Hf6GeAs2 (space group P3, trigonal)
functional: r2SCAN meta-GGA
total energy with respect to the P-62m configuration with 50% unlike-atom pairs: 2.365 meV per atom